Compound  Case  Theory  Remark  Result
a-InGaZnO (In:Ga:Zn = 2:1:1)  Ga atom (bonded to 4 O; to 5 O without the defect; 2.17 Å from the defect) at an O vacancy (charge +2; the missing O was bonded to 1 In, 2 Ga and 1 Zn; nearest metals In at 1.9 Å, Ga at 2.2 Å, Zn at 2.2 Å, Ga at 2.3 Å and Zn at 2.9 Å)  LAK on r2SCAN geometries  such values missed their lab check; a learned potential made the glass  ⁷¹Ga NMR quadrupolar coupling parameter C_Q -10.1 MHz
Rh(CH2CHCH2)(CO)2* → Rh(CH2CHCH)(CO)2* + H* on Rh(211) precovered with 11.2 H/nm²  slab area 1.07 × 10⁻¹⁴ cm² per cell  rev-vdW-DF2  the layer rearranges into a higher form than its reference, and a lower one may exist  length of the breaking C-H bond in the transition state 1.77 angstrom; imaginary frequency of the transition state (magnitude, rigid slab) 513 cm⁻¹; q_Bader(ads) at the TS -0.24 e; zero-point energy correction to the forward activation energy -0.12 eV
SiCl4 on Si-terminated tetragonal MoSi2(112) with 8.1 preadsorbed Cl atoms per nm²  slab area 1.24 × 10⁻¹⁴ cm² per cell  rev-vdW-DF2  the surface itself rearranges; the layer has a lower arrangement that the search missed; may include a further rebuilding of the surface  net adsorbate charge (Bader partitioning of the electron density) 0.01 e; ΔΦ (after minus before adsorption) -0.07 eV; highest-frequency harmonic mode of the adsorbate 593 cm⁻¹
gallium nitride  arsenic–manganese defect pair (As_N–Mn_Ga), charge +2, spin 1, about C3v symmetry, nucleus: Ga with 4 N at 1.91 to 2.01 Å, 2.91 Å from the atom with the most spin, mean of 3 alike  PBEsol on HSE06 geometries  -  ⁶⁹Ga quadrupolar coupling constant CQ 26.0 MHz; Voronoi spin population of the atom 0.010 electrons